Calculated properties

Calculations on ordered Mg0.2Zn0.8S0.8Se0.2 [#160] with AM05 yield a hole mass (harmonic mean over directions) of 0.410 m_e. Calculations on CuBiCl4 [#12] with LDA (remark: doubtful) yield a hole mass (harmonic mean over directions) of 1.498 m_e. Calculations on α-sodium aluminum dioxide with PBE (remark: doubtful) yield a hole mass (harmonic mean over directions) of 2.314 m_e. Calculations on Sr3BAsO3 [#194] with PBE (remark: doubtful) yield a hole mass (harmonic mean over directions) of 1.137 m_e. Calculations on ordered Hf0.25Zr0.25Ti0.5O2 [#12] with r2SCAN+D3(BJ) (remark: doubtful) yield a hole mass (harmonic mean over directions) of 0.909 m_e. With PBE, we obtain for PbAl2ZrO6 [#155] a hole mass (harmonic mean over directions) of 1.273 m_e. Calculations on sodium metathioborate [#14] (biaxially strained by +1.5% in the (001) plane) with PBEsol yield a hole mass (harmonic mean over directions) of 0.736 m_e, an energy relative to the unstrained cell of 1.073 meV/atom and a mean in-plane stress, positive in tension of 0.566 GPa. Calculations on In3ScO6 [#148] (R-3 ordered phase, 50% dissimilar pairs) with PBE (remark: doubtful) yield a hole mass (harmonic mean over directions) of 1.899 m_e.